Computed values

[PET-OMAD-S (machine-learned potential)] C4Nb3Si2Ti3 (space group P3m1, trigonal) (remark: without LO-TO splitting): highest zone-center phonon = 644 cm⁻¹
[r²SCAN] CGeSn6 (space group P3m1, trigonal) (remark: without LO-TO splitting): highest zone-center phonon = 516 cm⁻¹